Simulation summary

| Formula | Space group | System | Method | Remark | Result |
|---|---|---|---|---|---|
| ScAl7N8 | Cm | K on Al's site, an ordered alloy, on the 2a site with 4 N neighbours at a mean 1.91 Å | HSE06 | a lower state may be missing | 300 K emission peak width (FWHM) for capture of a CBM electron by the -1 charge state 0.61 eV |
| beta-Si<sub>3</sub>N<sub>4</sub> (0001) surface bearing 6.0 NH<sub>2</sub> and 6.0 NH per nm² | - | etch step (*N)2(*NH)Si(NH2) + HF(g) + H2O(g) → (*N)2SiF(NH2)···*NH2 + H2O(g) (HF adding across the Si-N back bond (to *NH), with H2O as the proton's relay), 1.50 nm² supercell | ωB97M-V//r2SCAN+rVV10 with a CCSD(T) cluster correction | not checked against measurements; a better way to the gas may need less | product desorption energy 0.66 eV |
| zinc-blende Ge0.5Si0.5 | - | erbium at the germanium position, ordered supercell, defect charge +1, Er displaced from the lattice site after relaxation | r2SCAN + T-matrix | not checked against measurements; the real, disordered material conducts heat much less well; sensitive to a small gap between the defect's levels | ν<sub>res</sub>, lowest resonant scattering frequency of phonons, sharp or broad, from phase shifts 1.3 THz |
| V_O near the m-HfO<sub>2</sub>(001)/a-SiO<sub>2</sub> interface | - | distance from interface 1 into m-HfO<sub>2</sub>: 1.5 Å, site bonded to 3 hafnium atoms | HISS | one site in one model; a lower state of another sort isn't counted; the same calculation in HSE06 missed its lab check | effective electron correlation energy, U_eff, of the defect in charge state +1 0.68 eV |
| hydroxylated alpha-phase Al<sub>2</sub>O<sub>3</sub> (0001) with 15.3 × 10¹⁴ bridging OH groups per cm² | - | Ru atom (in a molecule with no bond to the surface; bonded to 10 C) of intact adsorbed (benzene)(1,3-cyclohexadiene)ruthenium, adsorbate coverage of 0.73 per nm² | r2SCAN on r2SCAN+rVV10 geometries | - | net Bader charge of the ruthenium atom in the ground state 0.57 e; atoms-in-molecules (AIM) charge on Ru with the core vacancy present and its charge counted 0.30 e; Bader electron gain ΔN of the adsorbate in response to core ionization (overestimates the transferred charge) 0.06 |
| magnesium monoxide | - | N-N pair (NO–NO), charge -1, spin 1/2, about D2h symmetry | r2SCAN on HSE06 geometries | - | integrated spin density summed over all Mg sites 0.05 electrons; integrated spin density summed over all N sites 0.88 electrons; integrated spin density summed over all O sites 0.07 electrons |
| conversion of HF and SiH<sub>3</sub>(NH<sub>2</sub>) to SiH<sub>2</sub>F(NH<sub>2</sub>) and H<sub>2</sub> in an aqueous medium | - | undissociated solutes at 1 mol L⁻¹ in pure water, no explicit solvent molecules | LC-ωPBE-D3(BJ)/SMD//B3LYP-D4 | checked against only a few measurements; the continuum hydrates HF too weakly | ΔG at 25 °C -116.5 kJ/mol |
| chlorinated m-HfO<sub>2</sub>(-111) with 2.3 terminal Cl and 6.9 bridging Cl per nm² | - | recoil ejection of O from the surface, 1.31 nm² cell at 0 K, O with 3 O-Hf bonds to the surface lying 2.20 Å below the highest atom, kick at 25° from the outward normal and a random open azimuth | r²SCAN | on a coarse k-mesh that may miss the band edges | calculated E<sub>g</sub> (slab, before recoil) 3.66 eV |
| a-In-Zn-O (cation ratio In:Zn = 1:2) | - | In atom (bonded to 6 O; to 5 O without the defect; 2.78 Å from the defect) at interstitial H (charge +1; as a hydroxyl; nearest metals Zn at 2.3 Å, In at 2.5 Å, In at 2.6 Å, In at 2.8 Å and In at 2.9 Å) | HSE06 on r2SCAN geometries | such values missed their lab check, which had only other elements; a learned potential made the glass | C_Q(¹¹⁵In) -361 MHz |
| reaction Al(CH3CH(CH2)CH3)3Cl* + NiCl* → Al(CH3CH(CH2)CH3)2Cl* + Ni(CH3CH(CH2)CH3)Cl* on Al-terminated Ni2Al3(10-11) | - | - | rev-vdW-DF2 | this method missed its lab check; the saddle is only one stage's, and another may be higher; DFT didn't follow the whole path; the saddle is mainly another motion than the bond's breaking | activation barrier from reactants adsorbed at infinite separation 0.70 eV |
| amorphous Ga-Zn oxide (Ga:Zn = 1:1) | - | O atom (bonded to 1 Ga and 2 Zn; 3.12 Å from the defect) at interstitial H (charge +1; as a hydroxyl; nearest metals Zn at 2.4 Å, Zn at 2.4 Å, Zn at 2.4 Å, Zn at 2.7 Å and Ga at 2.7 Å) | HSE06 on r2SCAN geometries | such values missed their lab check; a learned potential made the glass | ¹⁷O quadrupole coupling constant (C_Q) 4.91 MHz |
| otherwise clean AlN(10-10) surface | - | reaction Cl* + H* → HCl(g) (recombinative desorption) at two top atoms that face each other across a trough (Al-Cl and N-H), cell area 1.23 nm² | r2SCAN+rVV10 | its k-points omit Γ, so the gap may be too wide | calculated electronic gap of the thin slab model with its surface states prior to the reaction step 2.90 eV; calculated energy gap of the reacted thin slab including surface states once any gaseous product has left 3.42 eV |
| h-boron nitride | P6<sub>3</sub>/mmc, #194 | C-vacancy pair (CN–VB), at the measured lattice, charge -1, spin 1/2, about C1 symmetry, nucleus: B with 3 N at 1.42 to 1.47 Å, 2.4 Å from the atom with the most spin | PBEsol on HSE06 geometries | a lower, rearranged state exists | ¹¹B isotropic HFCC -0.01 MHz; A<sub>dip</sub>(¹¹B) (A∥ = A<sub>iso</sub> + 2A_dip) 2.00 MHz; ¹¹B quadrupolar coupling constant C<sub>Q</sub> 3.42 MHz; local spin population from Voronoi analysis 0.033 electrons |
| V_W near the h-BN/1L-WSe<sub>2</sub> interface | - | depth 3.2 Å in the WSe<sub>2</sub> monolayer from interface 2, 6 Se neighbours | HSE06+D3(BJ) | one site in one model; one charge is only metastable; includes a wider rearrangement of the stack; the carrier is trapped on other atoms nearby; not converged with the cell's size; this method missed its lab check | energy separation from the monolayer WSe<sub>2</sub> VBM up to the (-2/-3) transition level 1.89 eV; (-2/-3) transition level below the conduction band minimum of monolayer WSe<sub>2</sub> -0.14 eV; transition level above valence band of h-BN (-2/-3) 3.42 eV; transition level below conduction band of h-BN (-2/-3) 2.11 eV |
| bare CoSi2(111), ending in a Si-Co-Si trilayer | - | ordered monolayer of the carboxylic acid C13H26O2 (R-COOH → RCOO* + ½ H2, R = dodecyl) | rev-vdW-DF2 | this kind of calculation missed its lab check; at one density or more, includes a rearrangement of the surface | SAM packing density with the lowest energy per adsorbate (3.28 vs 4.1 vs 5.47) 4.10 molecules/nm² |
| argutite (germanium(IV) oxide) | - | substitutional Ga impurity at the Ge site (GaGe), charge state -1 | r2SCAN + T-matrix | not checked against measurements; the defect's scattering is probably a little low; a charged defect's resonance can depend on the cell's size | ν<sub>res</sub>, lowest resonant scattering frequency of phonons, sharp or broad, from phase shifts 9.3 THz |
| Al3Sc | Pm-3m | Re migration by the vacancy mechanism, on Al's site, paired with a vacancy of Al | PBEsol on r2SCAN geometries | the same calculation in r2SCAN missed its lab check | Q at fixed vacancy concentration 2.33 eV |
| amorphous multicomponent oxide with In, Ga and Zn cations in a mole ratio of 1:4:1 | - | O atom (bonded to 3 Ga; 2.75 Å from the defect) at an O vacancy (charge +2; the missing O was bonded to 2 Ga and 1 Zn; nearest metals Ga at 2.2 Å, Zn at 2.5 Å, Ga at 2.9 Å, Ga at 3.0 Å and Ga at 3.2 Å) | r²SCAN | such values missed their lab check; a learned potential made the glass; includes a lasting rearrangement of the glass | ¹⁷O quadrupole coupling constant (C_Q) 6.08 MHz; EFG tensor asymmetry 0.52 |
| amorphous Ga-Zn oxide (Ga:Zn = 1:5) | - | O atom (neighbours Ga at 1.83 Å (which has 4 O), Zn at 1.92 Å (4 O), Zn at 2.01 Å (4 O)), defect-free, quenched sample 5, 1 eV broadening, energy scale calibrated to ZnO's measured peak | r2SCAN with half a core hole | such values missed their lab check; a learned potential made the glass | O K-edge absorption threshold (taken at a cross-section of 0.25 Mb) 531.95 eV; center of mass of the O K-edge XAS spectrum between 528 and 548 eV 538.81 eV; O K-edge NEXAFS peak position (1st of 2) 536.6 eV; O K-edge NEXAFS peak energy (2nd peak out of 2) 541.4 eV |
| dissociation of adsorbed AlI<sub>3</sub> into adsorbed AlI<sub>2</sub> and I on Al/Rh-terminated RhAl(110) at a preadsorbed Rh coverage of 15.8 nm⁻² | - | supercell area of 1.01 nm² | r2SCAN+rVV10//rev-vdW-DF2 | the same calculation in rev-vdW-DF2 missed its lab check on clean surfaces' barriers; the surface itself rearranges; a bond is so stretched that an adsorbate may be little more than its pieces; an adsorbed state may be short-lived; it may split as it lands; a ligand has nearly left the adsorbed molecule | activation energy from the adsorbed reactant 0.35 eV |
| MoF<sub>6</sub>* dissociation to MoF<sub>5</sub>* + F* on NH/Mo(321) with 10.8 NH species/nm² | - | supercell area of 1.11 nm² | harmonic transition-state theory on rev-vdW-DF2 | this method missed its lab check on clean surfaces' barriers; the layer rearranges into a higher form than its reference, and a lower one may exist; may be too fast, as any rise to the separated fragments isn't counted; further bonds break past the saddle | log10(k<sub>f</sub>/s⁻¹) at 200 °C -0.3; log10(k<sub>f</sub>/s⁻¹) at 300 °C 1.6; log10(k<sub>f</sub>/s⁻¹) at 400 °C 3.0; log₁₀ of the reaction probability per gas-surface collision at 300 °C, without blocking by the layer 0.0 |
| INT2 for Zr–O cleavage by H<sub>3</sub>PO<sub>4</sub> in the ZrO<sub>2</sub> cluster model Zr(OH)<sub>2</sub>F-OZr(OH)<sub>3</sub> in aqueous solution | - | 3 further explicit waters, etchant at 1 mol/L, a path on which the metal first binds the new group; at this point: with the bond whole and a new group other than water on the metal | ωB97M-V/SMD//B3LYP-D4 | - | Wiberg bond index (WBI) for the Zr-O bond to the departing group 0.43; IAO partial charge of the central Zr 1.79 e; intrinsic atomic orbital (IAO) charge of the departing oxygen -0.83 e |
| hydroxylated anatase TiO2(001), with 4.7 terminal OH per nm² | - | reaction O-H* + MgCp2 → O-Mg(C5H5)* + CpH (first ligand exchange), 1.28 nm² cell | RPBE//r2SCAN+rVV10 | not checked against measurements; a structure isn't fully relaxed | adsorption energy before reaction (negative if bound) 0.32 eV |
| an O vacancy with added H and Cl near the interface of SiO2 on Si(001) (model 2) | - | 0.8 Å into the Si from interface 1 | HSE06 | one site in one model; not checked against measurements | binding energy (positive if bound) relative to free H and Cl atoms, charge 0 before and after 4.50 eV; binding energy (positive if bound) relative to a free H atom and a free Cl atom (Fermi level at the VBM of Si) 4.50 eV; binding energy (positive if bound) relative to a free H atom and a free Cl atom (Fermi level at mid-gap of Si) 4.50 eV; binding energy (positive if bound) relative to a free H atom and a free Cl atom (Fermi level at the CBM of Si) 4.50 eV |
| wolfram | Im-3m, #229 | ordered alloy formed by replacing 1 out of every 16 W atoms with Mo, W<sub>15</sub>Mo cell in Pm-3m, no net charge, uniaxial-stress tension in [100], other stress components zero | RPBE | not checked against measurements; earlier instabilities weren't tested | ideal tensile strength (first maximum of the true stress) 27.4 GPa; ε<sub>eng</sub> at peak tensile stress 15 % |
| metal-ferroelectric-metal stack of (111)-oriented Pca2_1 Hf<sub>0.5</sub>Zr<sub>0.5</sub>O<sub>2</sub> and Ir(111) electrodes at zero bias | - | 6 cation planes thick, ordered alloy, fcc Ir strained to fit the film, abrupt single-domain model, polarization counted from cubic fluorite, with 1/2 O removed for each outermost cation at its top interface, polarized away from the top interface, at the interface that the polarization points toward | r2SCAN+rVV10 | not checked against measurements | distance between the film's outermost cation plane and the first electrode plane 2.76 Å; rumpling of the electrode's first atomic plane 0.18 Å; areal Bader charge density of the nearer half of the electrode -1.37 e/nm²; average Bader charge per O atom in the film's outermost O layer -1.24 e; largest outward offset of the film's O from its terminal cation layer 0.77 Å |
| Si on Ga's site with added H near the interface of Si3N4 on the polar faces of GaN | - | 5.9 Å into the GaN from interface 1, the Ga face, (0001), of GaN against Si3N4 | HSE06 | one site in one model; the passivant doesn't stay bonded at the defect; this method missed its lab check | Fermi-contact term A<sub>iso</sub> for Ga-69, atom of highest spin density, q = +1 1840.3 MHz |
| acid hydrolysis of the Si–Cl bond in Si(SiH<sub>3</sub>)<sub>3</sub>–Cl (a cluster model of halogen-etched silicon) by H<sub>3</sub>O⁺ in aqueous solution | - | reactants plus 6 explicit H2O, etchant conc. 1 M, direct non-adduct route | ωB97M-V/C-PCM//B3LYP-D4 | this method missed its lab check; probably too high, as the hydronium must stay beside the bond | Gibbs energy of activation at 25 °C taken as the largest increase from the reactants or any preceding minimum 60.5 kJ/mol; base-10 logarithm of the per-bond Eyring rate in s⁻¹ at 25 °C and an etchant concentration of 1 mol L⁻¹ 2.2 |
| Ru(0001)/amorphous SiO<sub>2</sub>/Ru(0001) with an excess of 1.1 O atoms nm⁻² | - | Si atom (bonded to 3 O at 1.61 to 1.67 Å and 1 Si at 2.51 Å; 1.2 Å from the defect's centre; 3.5 Å into the amorphous SiO2 from the electrode's outer plane) at an O vacancy (3.8 Å into the amorphous SiO2 from the electrode's outer plane) in a stack | r²SCAN | one small model of the interface | ground-state net Bader charge on the silicon atom 2.61 e; electron gain Δn at the core-hole site (bands within ~1 eV of E<sub>F</sub>) 0.01 |
| Al<sub>3</sub>Ir | P6<sub>3</sub>/mmc, #194 | unsupported Ø 0.85 nm nanowire with [2-1-10] axial orientation, made, 16 atoms/cell, cell formula Al<sub>12</sub>Ir<sub>4</sub>, 300 K, I ∥ wire axis | PBEsol + non-self-consistent spin-orbit coupling on rescaled r2SCAN geometries | not checked against measurements; partly reconstructed from the ideal cut | ballistic Landauer conductance at μ − E<sub>F</sub> = -0.2 eV 1.11 G₀; ballistic Landauer conductance at μ − E<sub>F</sub> = -0.1 eV 1.86 G₀; ballistic Landauer conductance at μ − E<sub>F</sub> = +0.1 eV 2.93 G₀; ballistic Landauer conductance at μ − E<sub>F</sub> = +0.2 eV 3.04 G₀ |
| monoclinic ZrO2 | P21/c | Nb on Zr's site, charge 0, spin 1/2, about C1 symmetry, nucleus: O with 2 Zr at 2.07 to 2.08 Å and 1 Nb at 2.08 Å, 2.08 Å from the atom with the most spin | r2SCAN on HSE06 geometries | - | local spin population from Voronoi analysis 0.013 electrons |
| hafnium zirconate | Pc, #7 | substitutional Rh impurity at the Hf site (RhHf), polar orthorhombic phase, Hf and Zr in alternate (001) planes, charge +1, spin 1, about C1 symmetry, nucleus: Zr with 7 O at 2.03 to 2.33 Å, 3.4 Å from the atom with the most spin | r2SCAN on HSE06 geometries | hardly checked against measurements for such a metal; the isotropic part is numerically unsure by about 3 MHz; the isotropic part lacks core polarization; in a test radical the isotropic part was over 25% off the all-electron value | isotropic ⁹¹Zr HFCC -5.66 MHz |